First-principles data

We ran DD-PBE0 on HSE06 geometries on the complex formed by lithium at the aluminum position and calcium at the aluminum position in 2H-AlN (charge 0, spin 1/2, about C1 symmetry, nucleus: N with 4 Al at 1.88 to 1.90 Å, 3.49 Å from the atom with the most spin) and found that its isotropic part of the nitrogen-14 hyperfine tensor is 5.06 MHz, its ¹⁴N anisotropic hyperfine constant b (A∥ = a + 2b) is 1.55 MHz, its ¹⁴N nuclear quadrupole coupling constant is 0.18 MHz and its site spin magnetisation (Voronoi-cell integration) is 0.027 electrons.